Within r²SCAN, the (010) surface of YC (space group C2/m) (3.5 Å film) is found to have a density of states within about 0.2 eV of the Fermi level of 0.819 states/eV per atom. Within r²SCAN+SOC, Ta2Ti (space group I4/mmm, no. 139) is found to have a density of states within about 0.2 eV of the Fermi level of 1.761 states/eV per atom and a mean Fermi velocity of 3.208 10⁵ m/s. In2AuPt2La3Mg (space group Amm2, no. 38) was studied in GGA-PBEsol, where its density of states within about 0.2 eV of the Fermi level equals 0.686 states/eV per atom, its shear modulus (Hill average) equals 29.39 GPa, its Young's modulus (Hill average) equals 79.15 GPa, its Poisson's ratio (Hill average) equals 0.347, its longitudinal speed of sound in a polycrystal equals 3.557 km/s and its transverse speed of sound in a polycrystal equals 1.723 km/s. Within HSE, an Al2Ga2Eu(100) slab (space group I4/mmm, no. 139) (4.2 Å thick film) is found to have a density of states within about 0.2 eV of the Fermi level of 0.313 states/eV per atom, a spin polarisation near the Fermi level of 34.51 % and a largest spin moment on one atom of 7.038 μB. a Zn3Pd(111) slab (space group Pm-3m, no. 221) (6.6 Å thick film) was studied in OFR2 (remark: doubtful), where its density of states within about 0.2 eV of the Fermi level equals 0.422 states/eV per atom. Within rVV10, a 2D sheet of RuLi2Br6 (space group P-31m, no. 162) (layer count 2) is found to have a density of states within about 0.2 eV of the Fermi level of 0.616 states/eV per atom, a spin polarisation near the Fermi level of -99.61 % and a largest spin moment on one atom of 1.334 μB. an Al3MoTi2(100) slab (space group Cmmm, no. 65) (8.1 Å thick film) was studied in r²SCAN+SOC, where its density of states within about 0.2 eV of the Fermi level equals 0.558 states/eV per atom. Within r²SCAN, a (101)-oriented film of La4Ca3 (t_film ≈ 11 Å, surface ∥ parent {771}_cubic, outermost Ca → Sr) is found to have a density of states within about 0.2 eV of the Fermi level of 1.319 states/eV per atom. ordered Ta0.6Nb0.4C (space group Immm, no. 71) was studied in HSE, where its density of states within about 0.2 eV of the Fermi level equals 0.278 states/eV per atom. Within r²SCAN, Ti3Ga (space group Pm-3m) is found to have a density of states within about 0.2 eV of the Fermi level of 0.944 states/eV per atom. Within DFT-LDA, an In2AgSr(11-20) slab (space group R-3m, no. 166) (7.0 Å thick film) is found to have a density of states within about 0.2 eV of the Fermi level of 0.647 states/eV per atom. Within r²SCAN, an AlFeCu2O4(11-20) slab (space group P-3m1, no. 164) (4.2 Å thick film) (remark: doubtful: the cell's symmetry or starting geometry may have kept it from a lower structure) is found to have a density of states within about 0.2 eV of the Fermi level of 0.217 states/eV per atom, a spin polarisation near the Fermi level of 55.80 % and a largest spin moment on one atom of 3.980 μB. an ordered Hf0.5Ti0.5Pd2Al(11-20) slab (space group P-6m2, no. 187) (8.4 Å thick film) was studied in r²SCAN, where its density of states within about 0.2 eV of the Fermi level equals 0.682 states/eV per atom. Within r²SCAN+SOC, a Zn9Hf2Sc(100) slab (space group C2/m, no. 12) (4.2 Å thick film) is found to have a density of states within about 0.2 eV of the Fermi level of 0.850 states/eV per atom. a ZnMgSr(11-20) slab (space group P-6m2, no. 187) (12.0 Å thick film) was studied in r²SCAN (remark: doubtful), where its density of states within about 0.2 eV of the Fermi level equals 0.653 states/eV per atom. The (11-20) surface of Y2RhZn6 (space group P-3m1) (11.1 Å film) was studied in GGA-PBEsol, where its density of states within about 0.2 eV of the Fermi level equals 0.610 states/eV per atom. a CuRh6Mg5(001) slab (space group Immm, no. 71) (13.0 Å thick film) was studied in WC, where its density of states within about 0.2 eV of the Fermi level equals 1.129 states/eV per atom. WTaC2 (space group P-6m2, no. 187) was studied in HSEsol, where its density of states within about 0.2 eV of the Fermi level equals 0.347 states/eV per atom. a NiMnSe2(10-10) slab (space group P-3m1, no. 164) (12.6 Å thick film) was studied in r²SCAN, where its density of states within about 0.2 eV of the Fermi level equals 0.630 states/eV per atom, its spin polarisation near the Fermi level equals -18.56 % and its largest spin moment on one atom equals 4.551 μB. Within r²SCAN, a NiMnN2(110) slab (space group I-42d, no. 122) (9.0 Å thick film) is found to have a density of states within about 0.2 eV of the Fermi level of 0.636 states/eV per atom. Within r²SCAN, Bi2PdY (space group P4/nmm, no. 129) is found to have a density of states within about 0.2 eV of the Fermi level of 0.528 states/eV per atom. Within r²SCAN, InAu2Mg4 (space group R-3m, no. 166) is found to have a density of states within about 0.2 eV of the Fermi level of 0.334 states/eV per atom. Mo4W2NbTa2 (space group C2/m, no. 12) was studied in r²SCAN, where its density of states within about 0.2 eV of the Fermi level equals 0.412 states/eV per atom. Within N12, the (100) surface of Y2RhSi2 (space group P4/mbm) (13.0 Å film) is found to have a density of states within about 0.2 eV of the Fermi level of 0.684 states/eV per atom.